Crystal  Space group  Case  Theory  Remark  Result
Cl atom transfer from adsorbed TiCl2 to the Al-terminated Al3Ti(110) surface, leaving TiCl*  -  -  rev-vdW-DF2  -  r(Ti···Cl) of the scissile bond in the transition structure 3.15 Å; TS imaginary mode frequency with a frozen slab (absolute value) 88 cm-1; q_ads(TS), net Bader charge -0.38 e; ΔE_ZPE‡ for the forward reaction -0.01 eV
otherwise H-terminated Si(001)-(2×1) with rebonded SB steps  -  reaction NH3(g) → NH2* + H* (dissociative adsorption) at the two atoms of the upper terrace's last dimer (bare Si and bare Si), 4.73 nm² cell  HSE06-D3(BJ)//r2SCAN+rVV10 with a ωB97M-V cluster correction  not checked against measurements  energy of adsorption before reaction, with negative values for bound states -1.32 eV; reaction energy relative to the separated reactants -2.44 eV
reaction RhCp(CO)2* + H* → Rh(CO)2* + CpH* on Rh(111) precovered with 5.1 H per nm²  -  1.57 nm² cell  r2SCAN+rVV10//rev-vdW-DF2  the same calculation in rev-vdW-DF2 missed its lab check on clean surfaces' barriers; only an estimate, as no saddle converged; the slab's lower magnetic state isn't used  ΔE‡ from the separately adsorbed reactants 1.72 eV
isolated K⁰–Ga⁰ atom pair  -  lowest electronic state found  scalar-relativistic r2SCAN  -  ε_HOMO(R = 1.1 Å) -3.33 eV; ε_HOMO(R = 1.2 Å) -3.30 eV; ε_HOMO(R = 1.3 Å) -3.26 eV; ε_HOMO(R = 1.4 Å) -3.21 eV; ε_HOMO(R = 1.5 Å) -3.15 eV; ε_HOMO(R = 1.6 Å) -3.09 eV
isolated K⁰–Br⁰ atom pair  -  lowest electronic state found  scalar-relativistic r2SCAN  -  ε_HOMO(R = 1.1 Å) -2.72 eV; ε_HOMO(R = 1.2 Å) -2.90 eV; ε_HOMO(R = 1.3 Å) -2.90 eV; ε_HOMO(R = 1.4 Å) -2.64 eV; ε_HOMO(R = 1.5 Å) -2.62 eV; ε_HOMO(R = 1.6 Å) -2.75 eV
clean (0001) surface of ruthenium  -  reaction Ru(EtCp)2 → C14H17Ru* + H* (by C-H scission; Ru(EtCp)2 = bis(ethylcyclopentadienyl)ruthenium) at a full inhibitor layer of 1,3-dimethylimidazol-2-ylidene (bound by IMe → C5H7N2* + ½ H2; 3.8 per nm²), less one molecule per cell,, 1.57 nm² cell  rev-vdW-DF2//r2SCAN+rVV10  not checked against measurements  ΔE‡ relative to the separated reactants 0.41 eV; activation barrier relative to the adsorbed state 1.26 eV; transition-state energy difference between the inhibited and uninhibited surfaces (inhibited − uninhibited, each at its best site) 2.24 eV; ΔE_r for forming the adsorbed products from the non-interacting reactants -0.17 eV
the gas-phase reaction BEt3 → BEt2 + Et  -  -  a collision-limit estimate on ωB97M(2)//PBE0-D3(BJ)  not checked against measurements  log10 k_∞ (s⁻¹), upper bound, 200 °C -25.7; log10 k_∞ (s⁻¹), upper bound, 300 °C -17.5; log10 k_∞ (s⁻¹), upper bound, 400 °C -11.8
MeSH adsorbed on amorphous SiO2 with 2.1 OSiMe3 and 2.1 OH per nm²  -  coverage 0.69 per nm², intact  r2SCAN+rVV10  distant slab atoms move, so it may depend on the cell's size; one small patch, and a learned potential made the glass; the surface is metastable, as it has a lower form  surface distortion energy 0.19 eV; E_def(adsorbate) 0.00 eV; interaction term of the adsorption energy, with adsorbate and surface in their deformed geometries -0.71 eV; nonlocal vdW term of the adsorption energy -0.22 eV; adsorption ΔZPE 0.05 eV; highest normal-mode wavenumber of the adsorbate in the harmonic approximation 3148 cm-1
monoclinic HfO2  P2_1/c  N_O-H_i associate, on the O site with 4 Hf neighbours at a mean 2.20 Å, net spin 1 μB at charge -1 and 0 μB at charge -2, in a metastable form at charge -1  r2SCAN  one charge is never the lowest (negative U); the pair isn't bound at some charges; the host also self-traps holes; such energies were too low in their lab check  vertical emission energy for radiative hole capture at charge state -2 0.65 eV; vertical absorption energy for exciting a valence band electron to the defect at charge -1 4.05 eV
H loss from SiH3OC(CH3)(CHC(CH3)(O))* to give SiH2OC(CH3)(CHC(CH3)(O))* + H* on RhSi(011) (MnP-type, Si-terminated, axis convention b < a < c)  -  -  harmonic transition-state theory on r2SCAN+rVV10//rev-vdW-DF2  the same calculation in rev-vdW-DF2 missed its lab check on barriers; the saddle is mainly another motion than the bond's breaking  log10 of the reverse rate coefficient in s⁻¹ per surface site at 300 °C, for unit coverages of the reacting species -2.5; base-10 logarithm of the reactive sticking coefficient at 300 °C 0.0
a-InGaZnO (In:Ga:Zn = 1:1:4)  -  In atom (with a share of the trapped electrons; neighbours O at 2.10, 2.12, 2.13, 2.28 and 2.44 Å; nearest metal In at 3.20 Å; 2.17 Å from the defect) at an O vacancy (charge 0; the missing O was bonded to 2 In and 2 Zn; nearest metals In at 1.8 Å, In at 2.2 Å, Zn at 2.4 Å, Zn at 3.0 Å and Zn at 3.4 Å)  LAK on r2SCAN geometries  such values missed their lab check, which had only other elements; a learned potential made the glass; it may ionize in a larger cell  indium-115 quadrupolar coupling C_Q 225 MHz; quadrupolar asymmetry 0.60
As dangling-bond defect (Ga2In back-bonded) in the near-interface region of the Al2O3/In0.5Ga0.5As(110) stack  -  0.6 Å into the In0.5Ga0.5As from interface 1, the upper (110) face of In0.5Ga0.5As against Al2O3, Fermi level at the VBM of In0.5Ga0.5As, against H2 molecules  HSE06  one site in one model; the defect moves or rebonds away from this site; not checked against measurements  E_form(q = -1) with respect to the H-passivated site -0.16 eV